DFT results

In-Ga-Zn oxide (amorphous, 3:2:1 metal atomic ratio), O atom (neighbours Ga at 1.84 Å (which has 4 O), In at 2.12 Å (5 O), In at 2.21 Å (6 O); 2.47 Å from the defect) at an O vacancy (charge 0; the missing O was bonded to 2 In and 2 Ga; nearest metals Ga at 1.7 Å, Ga at 1.8 Å, In at 2.0 Å, In at 2.4 Å and In at 3.5 Å), broadening = 1 eV, energy calibrated to expt. ZnO peak by LAK with a full core hole on r²SCAN geometries (remark: not checked against measurements; a learned potential made the glass; includes a lasting rearrangement of the glass) → O K-edge absorption cross section at the 1st of 2 peaks 1.13 Mb, σ_peak (O K-edge, 2nd of 2 peaks) 0.74 Mb
amorphous In-Zn-O with In:Zn = 1:2, O atom (bonded to 3 In and 1 Zn; to 2 In and 1 Zn without the defect; 3.97 Å from the defect) at interstitial H (charge -1; as a hydroxyl; nearest metals In at 2.4 Å, Zn at 2.5 Å, Zn at 2.5 Å, In at 2.6 Å and Zn at 3.4 Å) by LAK on r²SCAN geometries (remark: such values missed their lab check; a learned potential made the glass; it may ionize in a larger cell; metals trap two of the electrons, and in HSE06 such forms are almost never as stable as charge +1; the sign means little, as η is near 1) → electric quadrupole coupling constant C_Q of the O-17 nucleus -1.62 MHz
an intermediate of the gas-phase protolysis Pt(CH3)2(cod) + PH3 → Pt(CH3)(PH2)(cod) + CH4, singlet, whose only reacting bonds are the old Pt-C and the new Pt-P; cod: 1,5-cyclooctadiene by PW6B95-D3(BJ)//ωB97X-D3(BJ) (remark: not checked against measurements) → H_rel (298 K, separated reactants as zero) 51.4 kJ/mol
Ni(111) with a single adatom, reaction Ni* + 2 HCl(g) + 2 CO(g) → NiCl2(CO)2(g) + H2(g) at the added Ni atom (originally bonded to 3 Ni), 1.30 nm² supercell by rev-vdW-DF2//r²SCAN+rVV10 (remark: not checked against measurements) → ΔE_rxn per atom removed (overall reaction) -2.01 eV
GaAlAs2:Be (P-4m2, [Be] = 3.4×10²⁰ cm⁻³, 3.12% of Al sites), periodically doped ordered alloy, neutral impurities, r2SCAN cell parameters from before doping, excluding SOC by DFT-r2SCAN (remark: the same calculation in HSE06 missed its lab check) → absorption-edge blueshift 0.149 eV, hole optical mass 0.472 m_0, bare plasma energy 1.00 eV
diamond cubic Si (space group Fd-3m), Au on Si's site next to S on Si's site, charge 0, spin 1/2, about Cs symmetry, nucleus: Si with 4 Si at 2.36 to 2.37 Å, 3.8 Å from the atom with the most spin, mean of 2 alike by DFT-HSE06 (remark: the isotropic part lacks core polarization) → ²⁹Si A-tensor principal component of least magnitude -21.8 MHz, middle principal silicon-29 HFC value by magnitude -23.6 MHz, largest-magnitude principal value of the ²⁹Si hyperfine tensor -34.6 MHz
second transition state in the aqueous cleavage of the Si-N bond of Si(OSiH3)3-NHSiH3 (a cluster model of silicon oxynitride) by HF2⁻ with NH4⁺, 3 further explicit waters, etchant at 1 mol/L, its parts already together, associative path; at this point: H transfer by B3LYP-D4/C-PCM → Si(central)–N(leaving) bond length 1.803 Å, magnitude of the unstable-mode frequency 964 cm⁻¹
amorphous InGaZnO4 surface carrying 6.9 × 10¹⁴ OH/cm², band of the Hf-O stretch of OH bonded to Ga and Hf (one mode per cell) at the reacting site after the step O-H* + HfCl4 → O-HfCl3* + HCl, 1.2 nm² surface cell by DFT-PBEsol (remark: not checked against measurements; one small patch, and a learned potential made the glass; the product may have lower forms; rough, from few k-points) → infrared intensity per cell, sum of the two in-plane polarizations 38 km/mol
tin-doped c-BN (F-43m) (Sn on 1.56% of B sites, 1.3×10²¹ Sn atoms per cm³), neutral dopants on a regular lattice, r2SCAN cell of the dopant-free crystal, SOC off by HSE06 on r²SCAN geometries (remark: this method missed its lab check) → computed electron-induced band gap change in the pristine host (jellium model, equal carrier density) -0.063 eV, electron effective mass from the plasma frequency (undoped host in jellium, same n) 0.400 m_0, unscreened Drude plasma energy with the dopants replaced by jellium at the same free-electron density 2.14 eV
SiO2/Si3N4 interface, N atom (bonded to 3 Si at 1.70 to 1.92 Å; 2.7 Å from the defect's centre; 1.0 Å into the amorphous Si3N4 from the interface) at an O vacancy (charge -1; spin moment 1 μB; 0.4 Å into the amorphous SiO2 from the interface) in a stack by PBEsol ΔSCF on HSE06 geometries (remark: atoms' shifts narrowly missed their lab check; one small model of the interface; the mean of any spin-split line; the carrier is trapped on other atoms nearby) → defect-induced shift in the N 1s binding energy of the same atom -1.42 eV
Cu atom replacing Mo at the coincident-lattice interface between tetragonal MoSi2(110) and the (0001) face of Ti, 1 solute per 0.71 nm², 4:9 surface unit cell match, twist angle 0.1°, Ti strain 2.8% and 2.5% by DFT-PBEsol (remark: the same calculation in r2SCAN missed its lab check; an idealized interface, with no sites tried inside the Ti; the conductor would break within itself first) → free-surface minus interface segregation energy per solute atom (Rice-Wang, negative = embrittling), with the solute on the MoSi2 fracture surface -0.47 eV
rutile SnO2 (110) with no adsorbates, reaction Hf(NMe2)4 → Hf(NMe2)3* + NMe2* (dissociative adsorption), 1.29 nm² supercell by r²SCAN+rVV10 (remark: not checked against measurements; charge probably enters the slab's conduction band, so it's sensitive to the k-mesh and method; sensitive to the slab's thickness) → energy change from the separated reactants to the product, at the best site located -5.60 eV
amorphous SiO2 with 1.4 free OH per nm², etch step (*O)SiF3 + HF(g) + NH3(g) → *OH + NH3(g) + SiF4(g) (HF breaking the last Si-O back bond, with NH3 as the proton's relay; once the site has reacted with 2 HF), at the Si that starts bonded to F at 1.56, F at 1.57, F at 1.58 and O at 1.59 Å, whose 1.59 Å bond breaks, 1.45 nm² cell by RPBE//r²SCAN+rVV10 (remark: not checked against measurements; one patch of a glass that a learned potential made; one site of one small amorphous model; the product is barely a minimum; the surface is metastable, as it has a lower form) → energy of the adsorbed products relative to the separated reactants -0.44 eV, ΔE_des for removal of both gas-phase products 0.10 eV
amorphous SiBCN network in which 8% of the atoms are hydrogen (simulation cell Si28B24N54C8H10), reaction B-C + CH3OH → B-OCH3 + H-C of one molecule with one B-C bond, at the bond with the lowest-energy activated complex found by PBE0-D3(BJ) on r²SCAN+rVV10 geometries (remark: barely checked against measurements; the glass is a bond-switching model; this glass's gap and easiest reactions may be those of defects; probably about 0.2 eV too low, to judge by coupled cluster on molecules; the molecule may have easier ways to react) → barrier height from the molecule's lowest-energy configuration adjacent to the bond 1.50 eV
cubic BAs (space group F-43m), Br migration by the interstitial mechanism, path: the lowest for long-range travel, charge -1 by DFT-r2SCAN (remark: a rival form or path lies close; not checked against measurements) → migration volume ΔVm = ∂Em/∂P -0.3 Å3, strain derivative of the migration barrier for biaxial strain in the (001) plane (tensile positive), minimum over orientations -53 meV/%, biaxial strain sensitivity of the activation energy for migration, (001) plane, tension positive, signed maximum over orientations 117 meV/%, lowest (signed) strain coefficient of the migration energy among orientations, under uniaxial tension along [110] -49 meV/%, maximum strain derivative of the migration barrier over orientations, uniaxial stress along [110] (tensile strain positive) 165 meV/%
breaking of the Si–O linkage by the H2F3⁻ ion in water for phosphosilicate glass modeled as the Si(OH)3-OPO(OH)2 cluster, 3 added explicit waters, c(etchant) = 1 mol/L, along the associative path by ωB97M-V/SMD//B3LYP-D4 (remark: this method missed its lab check) → effective activation Gibbs energy at 25 °C (maximum rise above the lowest preceding minimum, reactants included) 37.1 kJ/mol, lg(k/s⁻¹) per bond from Eyring theory at 25 °C and c(etchant) = 1 mol/L 6.3
loss of one O atom from adsorbed HCHO to the Mo(110) surface, leaving CH2* and O*, at a fluorine precoverage of 10.7 atoms per nm², supercell area of 1.12 nm² by RPBE//rev-vdW-DF2 (remark: the layer has a lower arrangement that the search missed; the layer rearranges into a higher form than its reference, and a lower one may exist; any barrier to entering the layer is left out) → transition-state energy relative to the gas-phase reactant -0.75 eV
In-Ga-Zn oxide (amorphous, 4:1:1 metal atomic ratio), Ga atom (bonded to 4 O; 3.91 Å from the defect) at an O vacancy (charge +2; the missing O was bonded to 4 In; nearest metals In at 2.2 Å, In at 2.5 Å, In at 2.5 Å, In at 2.6 Å and In at 3.1 Å) by HSE06 on r²SCAN geometries (remark: such values missed their lab check; a learned potential made the glass) → ⁷¹Ga QCC (C_Q) -8.9 MHz
bromine-doped ZnTe (F-43m) with a dopant concentration of 5.6×10²⁰ atoms/cm³ (3.12% of the tellurium replaced), ordered neutral dopants, r2SCAN+rVV10 lattice parameters of the pristine host, spin-orbit coupling neglected by LAK on r²SCAN geometries (remark: not checked against measurements) → dopant-induced shift of the lowest CBM sublevel -0.245 eV, spectral weight of the lowest level of the split conduction band edge 64 %, energy shift on doping of the second-lowest component of the split conduction band minimum 0.112 eV, spectral weight of the second-lowest sublevel of the split CBM 33 %
o-ZrO2 (Pca2₁, polar), (101) film, -2% biaxial strain, homogeneous switching with exchange of the polar and spacer layers by r²SCAN+rVV10 (remark: this method missed its lab check; real films switch at far lower fields) → intrinsic switching field from the maximum slope of the energy path, forward 8.8 MV/cm, intrinsic coercive field from max. dE/dP along the path, backward switching 8.8 MV/cm
amorphous In2O3, O atom (bonded to 4 In; 2.75 Å from the defect) at interstitial H (charge -1; as H on metal; nearest metals In at 1.9 Å, In at 2.1 Å, In at 2.9 Å, In at 3.3 Å and In at 3.4 Å) by LAK on r²SCAN geometries (remark: such values missed their lab check; a learned potential made the glass; usually not the lowest form at this charge) → electric quadrupole coupling constant C_Q of the O-17 nucleus 1.92 MHz
CHCCH on the mixed aluminum/ruthenium-terminated RuAl (110) surface by RPBE//rev-vdW-DF2 (remark: the same calculation in rev-vdW-DF2 missed its lab check) → ΔE_form (ref. CH4(g) and H2(g)) 4.59 eV
In-Ga-Zn oxide (amorphous, 2:3:1 metal atomic ratio), O atom (neighbours Ga at 1.88 Å (which has 5 O), Ga at 1.89 Å (4 O), Zn at 2.10 Å (4 O), Zn at 2.12 Å (6 O)), non-defective cell, melt-quench realization 1, spectrum broadened by 1 eV, photon energies calibrated using the experimental ZnO peak by r²SCAN with a full core hole (remark: such values missed their lab check; a learned potential made the glass) → leading-edge position of the O K-edge XAS at σ_abs = 0.25 Mb 532.33 eV, center of mass of the O K-edge XAS spectrum between 528 and 548 eV 538.86 eV, oxygen K-edge absorption peak energy (1st of 4 peaks) 534.6 eV, O K-edge absorption peak energy (2nd of 4 peaks) 538.0 eV, E_peak (O K-edge absorption, peak 3 of 4) 540.3 eV, O K-edge XAS peak position (4th of 4 peaks) 545.2 eV
MoSi2 (space group I4/mmm), cleavage through a sheet of Co on Mo sites in the (001) plane, C11b structure, 2.44 Co per nm² or 1 per 4 primitive cells of the plane, neutral cell, cut between atomic planes 1.33 Å apart, with Si outermost on both sides by DFT-r2SCAN → largest local moment μ_max for a cleavage gap opened by 0.25 Å without relaxation 1.17 Bohr magnetons, largest local moment μ_max for a cleavage gap opened by 0.45 Å without relaxation 1.23 Bohr magnetons, largest local moment μ_max for a cleavage gap opened by 0.55 Å without relaxation 1.26 Bohr magnetons, largest local moment μ_max for a cleavage gap opened by 0.65 Å without relaxation 1.29 Bohr magnetons, largest local moment μ_max for a cleavage gap opened by 0.9 Å without relaxation 1.37 Bohr magnetons, largest local moment μ_max for a cleavage gap opened by 1.4 Å without relaxation 1.32 Bohr magnetons